Computed values

[DFT-PBEsol] AuScSi (space group P-6m2), (0001) biaxial strain, ε = -1.5% (remark: doubtful: the average over energy may be far from the value at the Fermi level itself, and can even change the other way): density of states within about 0.2 eV of the Fermi level = 0.362 states/eV per atom
[DFT (r2SCAN)] Cu2Al3 (space group P-3m1): density of states within about 0.2 eV of the Fermi level = 0.215 states/eV per atom, melting point = 846.8 K
[LDA (VWN)] ordered Sn0.5Ge0.5Se2 (space group P-3m1), +2.4% strain applied along the [0001] axis: density of states within about 0.2 eV of the Fermi level = 0.270 states/eV per atom
[DFT (r2SCAN)] FeMnTa2 (space group P4/mmm): density of states within about 0.2 eV of the Fermi level = 0.579 states/eV per atom, mean Fermi velocity = 3.837 10⁵ m/s, spin polarisation near the Fermi level = 58.42 %, largest spin moment on one atom = 1.429 μB
[rev-vdW-DF2] L12 Au3Pt (space group Pm-3m) (remark: doubtful): density of states within about 0.2 eV of the Fermi level = 0.427 states/eV per atom
[DFT (LDA)] BiTaK2O6 (space group P4/mmm) (remark: doubtful): density of states within about 0.2 eV of the Fermi level = 0.273 states/eV per atom
[DFT-PBEsol] rocksalt hafnium carbide, (001) biaxial strain, ε_∥ = +1%, ε_⊥ = 0: density of states within about 0.2 eV of the Fermi level = 0.144 states/eV per atom, energy relative to the unstrained cell = 4.772 meV/atom, mean in-plane stress, positive in tension = 6.171 GPa
[rSCAN] AgSn (space group P3m1) (remark: doubtful): density of states within about 0.2 eV of the Fermi level = 0.412 states/eV per atom, mean Fermi velocity = 9.468 10⁵ m/s
[DFT-PBEsol] NiCo2Fe (space group Cmmm), (001) biaxial strain, ε = -1.5%: density of states within about 0.2 eV of the Fermi level = 0.937 states/eV per atom, mean Fermi velocity = 2.913 10⁵ m/s, spin polarisation near the Fermi level = -68.05 %, largest spin moment on one atom = 2.580 μB
[DFT-PBEsol] VTi2ZrC4 (space group Pmmm), (001) biaxial strain, ε_∥ = -3.6%, ε_⊥ = 0: density of states within about 0.2 eV of the Fermi level = 0.294 states/eV per atom
[DFT-PBEsol] HfTi2CN2 (space group Imm2), -0.5% strain applied along the [100] axis: density of states within about 0.2 eV of the Fermi level = 0.359 states/eV per atom, energy relative to the unstrained cell = 0.388 meV/atom, uniaxial stress, positive in tension = -2.307 GPa
[DFT (LDA)] Al6NbV (space group C2/m), pressure: 8 GPa (remark: doubtful): density of states within about 0.2 eV of the Fermi level = 0.159 states/eV per atom
[DFT (LDA)] Cd3B2Sn3C2 (space group P-6m2), +1.6% biaxial strain in the (0001) plane, other dimensions held (remark: doubtful): density of states within about 0.2 eV of the Fermi level = 0.245 states/eV per atom
[DFT-PBEsol] ordered Ta0.25Nb0.75 (space group Pm-3n), using the TaMo3 cell parameters: density of states within about 0.2 eV of the Fermi level = 1.282 states/eV per atom
[DFT-PBE] Sn2GaY2Sb (space group Amm2): density of states within about 0.2 eV of the Fermi level = 0.398 states/eV per atom
[optB88-vdW] fluorite-type cobalt disilicide: density of states within about 0.2 eV of the Fermi level = 0.356 states/eV per atom, mean Fermi velocity = 7.284 10⁵ m/s
[DFT-PBE] NiAs-type MoN (space group P63/mmc), -2% uniaxial strain along [1-100] (remark: doubtful: the k-mesh, or the interpolation on it, may be too coarse): density of states within about 0.2 eV of the Fermi level = 0.479 states/eV per atom, mean Fermi velocity = 6.832 10⁵ m/s
[optB88-vdW] NiPtGe2 (space group P21/m): density of states within about 0.2 eV of the Fermi level = 0.380 states/eV per atom
[DFT-PBEsol] Ta2VC3 (space group P-3m1), -2.4% uniaxial strain along [0001]: density of states within about 0.2 eV of the Fermi level = 0.411 states/eV per atom
[PBE+D3(BJ)] TaVSe4 (space group P-6m2), (0001) biaxial strain, ε_∥ = +1.6%, ε_⊥ = 0: density of states within about 0.2 eV of the Fermi level = 0.638 states/eV per atom, spin polarisation near the Fermi level = -23.61 %, largest spin moment on one atom = 0.882 μB, energy relative to the unstrained cell = 5.954 meV/atom, mean in-plane stress, positive in tension = 3.130 GPa
[DFT-PBE] Ni5Ca (space group P6/mmm): density of states within about 0.2 eV of the Fermi level = 1.199 states/eV per atom, spin polarisation near the Fermi level = -56.29 %, shear modulus (Hill average) = 65.45 GPa, Young's modulus (Hill average) = 167.3 GPa, elastic constant C11 = 195.4 GPa, elastic constant C12 = 79.44 GPa
[DFT-PBE] Al4LuSrGe4 (space group P2/m), (001) biaxial strain, ε = +2.4%: density of states within about 0.2 eV of the Fermi level = 0.250 states/eV per atom, mean in-plane stress, positive in tension = 2.562 GPa
[DFT (r2SCAN)] CuAuO2 (space group R-3m): density of states within about 0.2 eV of the Fermi level = 0.456 states/eV per atom, mean Fermi velocity = 3.471 10⁵ m/s
[BLYP] PbNbPCl, ultrathin sheet (remark: doubtful): density of states within about 0.2 eV of the Fermi level = 0.339 states/eV per atom